First-principles data

Calculations on a freestanding (001)-oriented rutile SnO2 (P42/mnm) film 10 cation layers thick (23 Å² surface cell, 1 HF added to each of the top and bottom faces) with r²SCAN+rVV10 (remark: not checked against measurements; sensitive to the arrangement of H) yield a mean bond length of F bound to 1 cation (at the face with the higher vacuum level) of 1.91 Å, a mean Bader charge of F bound to 1 cation (at the face with the higher vacuum level) of -0.69 e, a mean bond length of O bound to 2 cations (at the face with the higher vacuum level) of 1.97 Å, a mean Bader charge of O bound to 2 cations (at the face with the higher vacuum level) of -1.24 e, a mean bond length of OH bound to 2 cations (at the face with the higher vacuum level) of 2.10 Å and a mean Bader charge of OH bound to 2 cations (at the face with the higher vacuum level) of -0.63 e.